{"compound": "CuC2N3", "space_group": "Cmcm", "system": "-1% uniaxial strain along [001]", "method": "HSE06+D3", "calculated minimum direct band gap [eV]": 4.156}
{"compound": "Cs4SrCaMg2Bi4", "space_group": "Fmm2", "method": "sX-LDA", "calculated electronic band gap [eV]": 0.66}
{"compound": "AuCuS", "space_group": "Cmcm", "method": "r2SCAN", "ΔEf [eV atom⁻¹]": -0.16}
{"compound": "Hf3IrAu2Al3", "space_group": "P-62m", "method": "PET-OMat-S (machine-learned potential)", "ΔEf [eV atom⁻¹]": -0.75}
{"compound": "GaAlSTeSe", "space_group": "P1", "system": "P1 order with 36% unlike pairs", "method": "r2SCAN", "ΔEf [eV atom⁻¹]": -0.77}
{"compound": "BaAl", "space_group": "P-1", "method": "r2SCAN", "bulk elastic modulus [GPa]": 24}
{"compound": "Y2MnNi4As3", "space_group": "P-4m2", "method": "PBEsol", "density [g cm⁻³]": 7.575, "mean nearest-neighbour distance [angstrom]": 2.456, "a-axis length [angstrom]": 3.930, "unit-cell parameter c [angstrom]": 9.824, "avg. 1NN shell distance (As site) [angstrom]": 2.352}
{"compound": "Ti6RuTeSe", "space_group": "P-62m", "method": "r2SCAN", "DOS within ~0.4 eV of EF [states/eV per atom]": 0.815, "energy relative to the P-6 ordering [meV/atom]": 0.894}
{"compound": "Cd5Zn2Se7", "space_group": "R3m", "system": "(0001) in-plane biaxial strain of +0.5%", "method": "HSE06", "mean atomic volume [A^3/atom]": 27.4}
{"compound": "ordered Cs2Mg0.5Cd0.5Sn", "space_group": "C2/m", "method": "PBEsol", "remark": "doubtful: the gap is so narrow that the bands may be inverted", "effective mass of electrons [m₀]": 0.37}
{"compound": "TiRhCu2Ni2", "space_group": "Imm2", "method": "optB88-vdW", "remark": "doubtful: it includes the strain energy of another functional's geometry", "ΔEf [eV atom⁻¹]": -0.22}
{"compound": "Ta5W3", "space_group": "Im-3m", "method": "PBEsol", "ΔEf [eV atom⁻¹]": -0.06}
{"compound": "Pb2CaNAs", "space_group": "P4/mmm", "method": "r2SCAN", "density [g cm⁻³]": 7.677, "mean nearest-neighbour distance [angstrom]": 2.630, "a-axis length [angstrom]": 4.986, "unit-cell parameter c [angstrom]": 4.729, "mean bond length between the Pb site and its 2 nearest neighbours [angstrom]": 2.493}
{"compound": "Cs2ZnS2", "space_group": "Ibam", "method": "PET-OMAD-S (machine-learned potential)", "bulk elastic modulus [GPa]": 22}
{"compound": "Mg2Ge2BiSb3", "space_group": "C2", "method": "HSE06", "calculated minimum direct band gap [eV]": 0.604}
{"compound": "YGe3O6H3", "space_group": "R3m", "method": "PBEsol", "mean atomic volume [A^3/atom]": 14.0}
{"compound": "VScO3", "space_group": "P63/mmc", "method": "PBEsol", "spectral reflectance at 589 nm [%]": 15.23, "index of refraction n for 589 nm light": 2.228, "imaginary part of the refractive index at 589 nm": 0.307, "index of refraction n for 193 nm light": 2.169, "imaginary part of the refractive index at 193 nm": 1.586}
{"compound": "MgAl10O16", "space_group": "R3m", "system": "+1.6% axial strain in the [1-100] direction", "method": "PBE0", "calculated electronic band gap [eV]": 7.26}
{"compound": "AgRu2Al3In", "space_group": "Amm2", "system": "(001) in-plane biaxial strain of +1.2%", "method": "PET-OMat-S (machine-learned potential)", "mean atomic volume [A^3/atom]": 16.0}
{"compound": "Ba4SnBr10", "space_group": "I4/m", "method": "r2SCAN", "harmonic average of the effective mass of holes over crystal directions [m₀]": 1.825}
{"compound": "Sc6YGaN8", "space_group": "C2", "method": "LDA", "remark": "doubtful: it includes the strain energy of another functional's geometry", "ΔEf [eV atom⁻¹]": -2.04}
{"compound": "CrRu2Ir6", "space_group": "C2/m", "system": "(001) in-plane biaxial strain of +1.6%", "method": "r2SCAN", "DOS within ~0.2 eV of EF [states/eV per atom]": 0.895, "strain energy Es [meV/atom]": 15.09, "mean in-plane normal stress in the tension-positive convention [GPa]": 10.40}
{"compound": "C10H10Br6IN2P", "space_group": "C2/m", "method": "rVV10", "ΔEf [eV atom⁻¹]": -0.20}
{"compound": "Tl2Cu2ZrSe4", "space_group": "C2/m", "system": "(001) in-plane biaxial strain of -1%", "method": "r2SCAN", "calculated electronic band gap [eV]": 0.21}
{"compound": "WPBi", "space_group": "I4/mmm", "method": "r2SCAN+rVV10", "density [g cm⁻³]": 11.58, "mean nearest-neighbour distance [angstrom]": 2.694, "a-axis length [angstrom]": 3.235, "unit-cell parameter c [angstrom]": 23.23, "mean bond length between the P site and its 9 nearest neighbours [angstrom]": 2.823}
{"compound": "RbKC2O2", "space_group": "Cmcm", "system": "+3% uniaxial strain along [010], other dimensions held", "method": "PBEsol", "strain energy Es [meV/atom]": 3.295, "uniaxial stress (tension positive) [GPa]": 2.135}
{"compound": "AsBi3Se2Te4", "space_group": "Imm2", "method": "PET-MAD-S 1.6 (machine-learned potential)", "mean atomic volume [A^3/atom]": 30.9}
{"compound": "Mg5HgSTe5", "space_group": "Pmm2", "method": "r2SCAN", "remark": "doubtful: two programs disagree under PBEsol", "mean atomic volume [A^3/atom]": 31.8}
{"compound": "CeCuCd", "space_group": "P-62m", "method": "PBEsol", "mean atomic volume [A^3/atom]": 20.6}
{"compound": "ordered Hg0.4Mg0.6S0.8Se0.2", "space_group": "I-4m2", "method": "r2SCAN", "mean atomic volume [A^3/atom]": 24.6}
{"compound": "Sc4CoAu2Ga", "space_group": "R-3m", "method": "r2SCAN", "ΔEf [eV atom⁻¹]": -0.63}
{"compound": "Pb2SnTi3O9", "space_group": "P4/mmm", "system": "under 6 GPa pressure", "method": "r2SCAN", "volumetric change [%]": -2.885}